Simulation summary

Compound, Case, Method, ⁷³Ge quadrupolar coupling constant [MHz], Atomic spin population (Voronoi partitioning) [electrons]
tetragonal germanium dioxide, "substitutional Cr on the Ge site, charge +1, spin 1/2, about D2h symmetry, nucleus: Ge with 6 O at 1.86 to 1.92 Å, 3.44 Å from the atom with the most spin, mean of 4 alike", PBEsol on HSE06 geometries, 14.8, 0.001